Simulation summary

* amorphous Si2N2O with NH2, OH and NH surface densities of 1.7, 3.4 and 3.4 nm⁻², respectively, etch step (*NH)2(*O)Si(OH) + HF(g) + NH3(g) → (*NH)2SiF(OH) + *OH + NH3(g) (HF breaking the Si-O back bond, with NH3 as the proton's relay), reacting Si: initial d(Si-O) = 1.62, 1.66 Å, d(Si-N) = 1.70, 1.73 Å, 1.66 Å bond broken, 1.18 nm² supercell: HSE06-D3(BJ)//r²SCAN+rVV10 (remark: r2SCAN+rVV10 missed its lab check on barriers; a higher saddle may lie on the way; a proton is already shared or passed in the adsorbed state; its edge-sharing tetrahedra may be unusually reactive; one patch of a glass that a learned potential made; one site of one small amorphous model; the surface is metastable, as it has a lower form) activation energy E_a with respect to the adsorbed reactant state 1.53 eV
* (101) surface of α-cristobalite SiO2 with 4.9 Q³ silanols per nm², reaction Y-O-H* + InMe3 → Y-O-InMe2* + CH4 (next cycle's ligand exchange; following O-H* + YCp3 → O-Y(C5H5)2* + CpH and then O-Y(C5H5)2* + H2O → O-Y(C5H5)(OH)* + CpH and then O-Y(C5H5)(OH)* + H2O → O-Y(OH)2* + CpH; the grafted Y is bonded to three O and one OH of the surface), cell area 1.63 nm²: HSE06-D3(BJ)//r²SCAN+rVV10 with a ωB97M-V cluster correction (remark: r2SCAN+rVV10 missed its lab check on barriers; a surface group had already gained or lost an atom, unlike in the equation; the reference surface relaxed to a lower form; the starting fragment isn't quite the equation's) reaction barrier with respect to the adsorbed initial state 1.46 eV, transition-state energy relative to the separated reactants 0.15 eV, reverse barrier from the adsorbed products 1.27 eV
* Ge(111), with one H on each top Ge atom, etch step (*Ge)GeH2F → *GeF + GeH2(g) (GeH2 leaving), 1.25 nm² cell: rev-vdW-DF2//r²SCAN+rVV10 (remark: r2SCAN+rVV10 missed its lab check on barriers; the products lie above the transition state; the saddle covers only part of the step) reaction barrier height 1.44 eV, overall reaction barrier, taken as the greatest climb from any state to a later one on the energy profile including desorption 2.17 eV
* a-Si3N4 (NH2 areal density = 4.3 nm⁻², NH areal density = 4.3 nm⁻²), etch step (*N)Si(OH)3 + H2O(g) + H2O(g) → *NH + H2O(g) + Si(OH)4(g) (H2O breaking the last Si-N back bond, with a second H2O as the proton's relay; once the site has reacted with 2 H2O), initial coordination shell of the reacting Si: 3 O at 1.63, 1.64 and 1.64 Å plus 1 N at 1.71 Å, scissile bond 1.71 Å, supercell area 1.16 nm²: RPBE//r²SCAN+rVV10 (remark: r2SCAN+rVV10 missed its lab check on barriers; its edge-sharing tetrahedra may be unusually reactive; one patch of a glass that a learned potential made; one site of one small amorphous model; the surface is metastable, as it has a lower form) activation energy E_a with respect to the adsorbed reactant state 1.83 eV, transition-state energy relative to the separated reactants 1.62 eV, reverse barrier from the adsorbed products 2.05 eV, overall reaction barrier, taken as the greatest climb from any state to a later one on the energy profile including desorption 1.83 eV
* Ni (111) surface, no adsorbates, etch step CF4(g) → CF3 (on 1 Ni) + F (on 3 Ni) (CF4 breaking its C-F bond), 0.83 nm² supercell: rev-vdW-DF2//r²SCAN+rVV10 (remark: not checked against measurements) energy barrier from the adsorbed state 1.68 eV, transition-state energy relative to the separated reactants 1.55 eV, reverse barrier 1.78 eV, overall barrier (largest rise from any state to a later one) 1.68 eV
* AlN (10-10) surface, otherwise clean, reaction Ga(CH3)2* + H* → GaCH3* + CH4(g) (elimination from an adsorbed fragment; the group's CH3 leaves with the other site's H) at two bonded surface atoms (Al-H and N-Ga(CH3)2), 1.23 nm² supercell: ωB97M-V//r²SCAN+rVV10 (remark: not checked against measurements; the forward barrier counts from a state in which a bond has already changed; the surface rearranged as it relaxed) transition-state energy relative to an intermediate 1.90 eV, reverse barrier from the adsorbed products 1.15 eV
* clean InAs(110), etch step COF2(g) → COF (on 1 As) + F (on 1 In) (COF2 breaking its C-F bond), 1.57 nm² supercell: r²SCAN+rVV10 (remark: not checked against measurements; a higher saddle may lie on the way; the path starts from an adduct; the saddle covers only a later part of the step) energy barrier from the adsorbed state 0.59 eV, transition-state energy relative to the separated reactants 0.09 eV, overall barrier (largest rise from any state to a later one) 0.59 eV
* amorphous phase of HfSiO4, reaction Si-O + NH3 → Si-NH2 + H-O of one molecule with one Si-O bond, single representative site, bond length 1.59 Å, bond angle 157° at the leaving O, nearest neighbors 4 O for the attacked Si and 1 Si and 1 Hf for the leaving O: r²SCAN on r²SCAN+rVV10 geometries (remark: barely checked against measurements; a learned potential made the glass; other bonds change too; probably about 0.2 eV too low, to judge by coupled cluster on molecules; the search is unsure in glasses with a metal; includes the molecule's move from another atom, where it may react more easily; the attacked bond doesn't fully break; a higher saddle may lie on the way) activation energy relative to the molecule's lowest-energy state next to the bond 3.29 eV
* Si(100)-(2×1), with one H on each dimer atom, etch step (*Si)2(*SiH)SiBr + Br2(g) → (*Si)2SiBr2 + *SiHBr (Br2 breaking the Si-Si dimer bond), 1.18 nm² cell: HSE06-D3(BJ)//r²SCAN+rVV10 with a ωB97M-V cluster correction (remark: r2SCAN+rVV10 missed its lab check on barriers; a lower path may exist; for an etchant aimed at that atom, though a free one may go elsewhere) activation energy E_a with respect to the adsorbed reactant state 0.90 eV, transition-state energy relative to the separated reactants 0.50 eV, overall energy barrier (largest rise from any state to a later one) 0.90 eV
* hydroxylated α-Al2O3(0001), with 15.3 bridging OH per nm², reaction O-AlMe2* + O3 → O-AlMe(OOOMe)* (oxidant's insertion; following O-H* + AlMe3 → O-AlMe2* + CH4; the grafted Al is bonded to one O and one OH of the surface), 1.37 nm² cell: rev-vdW-DF2//r²SCAN+rVV10 (remark: not checked against measurements; a barrierless path may exist; a lower path may exist; a spin crossing wasn't calculated; its electronic state is in doubt; one determinant describes ozone poorly; the surface has already gained unpaired spins) highest minimum-to-saddle barrier 0.19 eV
* bare monoclinic ZrO2(-111), reaction TiCl3* → TiCl2* + Cl* (further dissociation; following TiCl4 → TiCl3* + Cl*; the grafted Ti is bonded to two O of the surface), 1.33 nm² supercell: ωB97M-V//r²SCAN+rVV10 (remark: not checked against measurements) forward activation energy 0.07 eV, reverse barrier 0.23 eV
* amorphous-phase AlF3, ligand transfer F* + Sn(acac)2 → acac* + SnF(acac), which hands acac to a top Al atom (originally bonded to 5 F), 1.39 nm² supercell: rev-vdW-DF2//r²SCAN+rVV10 (remark: r2SCAN+rVV10 missed its lab check on barriers; a higher saddle may lie on the way; a lower path may exist; one site of one small amorphous model; the barrier may be largely the molecule's release from another site; the saddle may be that of another motion) energy barrier from the adsorbed state 2.23 eV, transition-state energy relative to the separated reactants 0.16 eV, reverse barrier from the adsorbed products 1.40 eV
* adsorbate-free β-Ga2O3(010), etch step *GaF + HF(g) → *GaF-F + H (on 1 O), where F is shared with Ga (HF splitting its H-F bond; once the site has reacted with 1 HF), cell area 1.37 nm²: RPBE//r²SCAN+rVV10 (remark: not checked against measurements; a barrierless path may exist; a higher saddle may lie on the way; a lower path may exist; a surface atom is also pulled from its site; the molecule first splits at other atoms; the saddle covers only a later part of the step; the surface is metastable, as it has a lower form) E_a from the start of the path 0.47 eV, transition-state energy relative to the separated reactants -0.69 eV
* pristine anatase TiO2(101), ligand transfer O* + MoF6 → O-MoF5* + F*, which hands F to a top Ti atom (originally bonded to 5 O), 1.55 nm² supercell: r²SCAN+rVV10 (remark: not checked against measurements; a barrierless path may exist; a lower path may exist) energy barrier from the adsorbed state 0.27 eV, transition-state energy relative to the separated reactants -0.32 eV, reverse barrier 1.81 eV, overall barrier (largest rise from any state to a later one) 0.27 eV
* ScF3(100) at its sixfold site, ligand transfer F* + Si(CH3)4 → CH3* + SiF(CH3)3, which hands CH3 to a top Sc atom (originally bonded to 6 F), 1.62 nm² cell: r²SCAN+rVV10 (remark: this method missed its lab check on barriers) energy barrier from the adsorbed state 1.85 eV, transition-state energy relative to the separated reactants 0.99 eV, reverse activation energy from an intermediate 0.86 eV, effective barrier including desorption, defined as the largest rise from any state to a later state 2.04 eV
* (01-12)-oriented InF3 surface, ligand transfer F* + AlCl(CH3)2 → Cl* + AlF(CH3)2, which hands Cl to a top In atom (originally bonded to 6 F; already with 1 Cl in place of as many F), 1.17 nm² supercell: r²SCAN+rVV10 (remark: this method missed its lab check on barriers; a barrierless path may exist; a higher saddle may lie on the way; a lower path may exist; other bonds change too; the barrier may be largely the molecule's release from another site) energy barrier from the adsorbed state 1.10 eV, transition-state energy relative to the separated reactants -1.07 eV, reverse barrier from the adsorbed products 1.44 eV